DFT results

La2Ni3RuAs4 (P-4m2, No. 115)
functional: r2SCAN
product of resistivity and electron mean free path along the least favourable axis: 40.5 ×10⁻¹⁶ Ω m²
spin polarization of the current: 13 %

ScNi2Ga2 (I4/mmm)
functional: r2SCAN
product of resistivity and electron mean free path along the least favourable axis: 19.1 ×10⁻¹⁶ Ω m²